[r2SCAN] AgPdO3 (Cmmm), S dopant on an O site (3-fold site), 1-in-18 replacement: ΔE_sub = 1.17 eV
[LDA] SnPSe3 (P21/c), Ga dopant on a Sn site, 1-in-8 replacement: ΔE_sub = 0.70 eV
[PBEsol] CoMn3Si4 (R3), Ni dopant on a Co site, 1-in-4 replacement: ΔE_sub = 0.19 eV
[HSE06] Al4Cu4WTa3 (Cm), Ti dopant on a Ta site (next to 7 Al, 5 Cu, 1 Ta and 3 W), 1-in-9 replacement: ΔE_sub = 0.13 eV
[PBEsol] ordered In0.5Ga0.5P0.25As0.75 (C2), Te dopant on an As site (site 1 of 2), 1-in-12 replacement (remark: doubtful): ΔE_sub = 0.53 eV
[PBEsol] α-diplatinum silicide, Nb dopant on a Si site, 1-in-8 replacement: ΔE_sub = 2.12 eV
[r2SCAN] ZrAgScSe4 (Imma), Lu dopant on a Sc site, 1-in-4 replacement: ΔE_sub = -0.27 eV
[r2SCAN] YGe (Pnma), Sb dopant on a Ge site, 1-in-16 replacement: ΔE_sub = 0.14 eV
[PET-OMat-S+D3(BJ) (machine-learned potential)] CuAu-ordered CuInS2 (P-4m2), Co substituting for In, 1 in 8: ΔE_sub = 0.99 eV
[r2SCAN+SOC] ordered Ba0.5Sr0.5Al2 (F-43m), K dopant on a Sr site, 1-in-4 replacement: ΔE_sub = 1.25 eV
[r2SCAN+SOC] In3CuIr2Mg3 (P-62m), Ca dopant on a Mg site, 1-in-9 replacement: ΔE_sub = -0.10 eV
[SOGGA] Al4NiRh2Ru (Amm2), Co dopant on a Ni site, 1-in-4 replacement (remark: doubtful: it includes the strain energy of another functional's geometry): ΔE_sub = 0.04 eV
[MACE-MPA-0 (machine-learned potential)] RuSn2 (I4/mcm), Rh substituting for Ru, 1 in 8: ΔE_sub = -0.83 eV
[PBEsol] Pt4CoFe5 (Pmmm), Pd dopant on a Co site, 1-in-4 replacement: ΔE_sub = -0.26 eV
[HSE06] AuCuO2 (P63/mmc), S dopant on an O site, 1-in-16 replacement: ΔE_sub = 1.64 eV
[PET-OMat-S+D3(BJ) (machine-learned potential)] β-indium(II) selenide, Cd dopant on a Se site, 1-in-16 replacement: ΔE_sub = 2.46 eV
[PBEsol] Al2Pd4Mg3 (P-3m1), Ni dopant on a Pd site (8-fold site), 1-in-16 replacement: ΔE_sub = 0.93 eV
[HSE06] IrSn2 (Fm-3m), W substituting for Sn, 1 in 16 (remark: doubtful): ΔE_sub = 0.66 eV
[PBEsol] Heusler MnCo2Si (Fm-3m), Pd substituting for Co, 1 in 16: ΔE_sub = 0.77 eV
[vdW-DF2] In2S3 (R-3c), Re substituting for In, 1 in 12 (remark: doubtful: it includes the strain energy of another functional's geometry): ΔE_sub = 1.19 eV
[r2SCAN+D4] Al2CdS3Se (P1), P dopant on a Se site, 1-in-5 replacement (remark: doubtful: it includes the strain energy of another functional's geometry): ΔE_sub = 2.15 eV
[HSE06] TaTi2B6 (P6/mmm), C dopant on a B site, 1-in-18 replacement (remark: doubtful): ΔE_sub = 2.32 eV
[PET-OMAD-S (machine-learned potential)] Ni4Hf3As4 (P1), Sn dopant on an As site (site 1 of 4), 1-in-12 replacement: ΔE_sub = 0.97 eV
[MS0] AuTa4C2As (P-6m2), Sb dopant on an As site, 1-in-4 replacement (remark: doubtful: it includes the strain energy of another functional's geometry): ΔE_sub = 1.55 eV